DFT results

Task: estimate the DFT-LDA result for polar o-HfO2 with 6.25% of the cations replaced by La and 1.56% of the O sites left vacant as compensation (uniform switching through the tetragonal structure, (001) film, ε_biax = +1%, one quasirandom Hf30La2O63 cell) (remark: not checked against measurements; the tetragonal structure is no minimum here, so the path may pass by others).
Answer: polarisation switching barrier 75.5 meV per formula unit, energy offset of the reversed-polarization state from the starting state, without dopant migration 40.0 meV per formula unit and P_s along c (ΔP/2) 47.5 μC/cm2

Q: What does GGA-PBEsol give for cation-codoped polar orthorhombic Hf0.5Zr0.5O2 containing Sr (6.25% of cation sites) and Nb (12.5% of cation sites) (stress-free, single Hf13Zr13Nb4Sr2O64 special quasirandom structure, collective polarization reversal through the nonpolar tetragonal intermediate) (remark: not checked against measurements; probably an upper bound)?
A: The polarisation switching barrier is 38.8 meV per formula unit.

Q: What does r²SCAN give for polar o-HfO2 with 12.5% of the cations replaced by Ho and 3.12% of the O sites left vacant as compensation (unstressed, one Hf28Ho4O62 SQS, +P to −P along the lowest unconstrained path located, 32 f.u. switched) (remark: not checked against measurements; its saddle is one of uniform reversal)?
A: The polarisation switching barrier is 37.0 meV per formula unit.

Task: estimate the GGA-PBEsol result for ZnO (wurtzite), Be content 25% of cation sites (ε = -1% (biaxial), (0001) film, Zn36Be12O48 SQS supercell, collective wurtzite-to-wurtzite inversion via the layered-hexagonal geometry) (remark: not checked against measurements).
Answer: polarisation switching barrier 257.2 meV per formula unit, energy offset of the reversed-polarization state from the starting state, without dopant migration -3.0 meV per formula unit and P_s along c (ΔP/2) 96.8 μC/cm2

Q: What does DFT-LDA give for polar o-ZrO2 with 6.25% of the cations replaced by Ga and 1.56% of the O sites left vacant as compensation (film orientation (001), biaxial strain 0%, one Zr30Ga2O63 SQS, switching path: uniform, polar ↔ spacer layer swap) (remark: not checked against measurements)?
A: The polarisation switching barrier is 26.7 meV per formula unit, the energy offset of the reversed-polarization state from the starting state, without dopant migration is 24.0 meV per formula unit and the P_s along c (ΔP/2) is 44.1 μC/cm2.

Q: What does GGA-PBEsol give for wurtzite GaN with Mg on 6.25% of the cation sites and W on 2.08% of the cation sites (stress-free, one quasi-random Ga44Mg3WN48 cell, uniform polarization reversal through the layered hexagonal structure) (remark: not checked against measurements)?
A: The polarisation switching barrier is 392.2 meV per formula unit, the energy offset of the reversed-polarization state from the starting state, without dopant migration is -3.0 meV per formula unit and the P_s along c (ΔP/2) is 132.0 μC/cm2.

Q: What does DFT-LDA give for polar o-HfO2 with 6.25% of the cations replaced by Y and 1.56% of the O sites left vacant as compensation (film orientation (111), biaxial strain -1%, one Hf30Y2O63 SQS, switching path: uniform, polar ↔ spacer layer swap) (remark: not checked against measurements)?
A: The polarisation switching barrier is 59.2 meV per formula unit, the energy offset of the reversed-polarization state from the starting state, without dopant migration is 19.3 meV per formula unit and the P_s along c (ΔP/2) is 54.1 μC/cm2.

Q: What does r2SCAN+rVV10 give for wurtzite-type GaN with magnesium substituted on 25% and tin on 25% of the cation sites (unstressed, one Ga24Mg12Sn12N48 SQS, +P to −P along the lowest unconstrained path located, 48 f.u. switched) (remark: not checked against measurements)?
A: The polarisation switching barrier is 93.2 meV per formula unit.

Q: What does DFT-LDA give for ZnO (wurtzite), Ca content 25% of cation sites ((0001)-oriented film at 0% biaxial strain, single Zn36Ca12O48 special quasirandom structure, lowest unconstrained polarization-switching path found for 48 formula units) (remark: not checked against measurements)?
A: The polarisation switching barrier is 46.4 meV per formula unit.

Q: What does r²SCAN give for wurtzite GaN with Mg on 8.33% of the cation sites and Ti on 8.33% of the cation sites ((0001) film at 0% biaxial strain, one quasi-random Ga40Mg4Ti4N48 cell, lowest unconstrained path found for polarization reversal in 48 formula units) (remark: not checked against measurements)?
A: The polarisation switching barrier is 98.2 meV per formula unit.

Q: What does r²SCAN give for wurtzite GaN with Be on 16.7% of the cation sites and Ge on 16.7% of the cation sites (stress-free, one quasi-random Ga32Be8Ge8N48 cell, uniform polarization reversal through the layered hexagonal structure) (remark: not checked against measurements)?
A: The polarisation switching barrier is 470.3 meV per formula unit, the energy offset of the reversed-polarization state from the starting state, without dopant migration is 1.1 meV per formula unit and the P_s along c (ΔP/2) is 139.3 μC/cm2.

Q: What does GGA-PBEsol give for polar o-ZrO2 with 3.12% of the cations replaced by Zn and 1.56% of the O sites left vacant as compensation (film orientation (001), biaxial strain +2%, one Zr31ZnO63 SQS, switching path: uniform, polar ↔ spacer layer swap) (remark: not checked against measurements)?
A: The polarisation switching barrier is 16.4 meV per formula unit, the energy offset of the reversed-polarization state from the starting state, without dopant migration is 12.0 meV per formula unit and the P_s along c (ΔP/2) is 42.0 μC/cm2.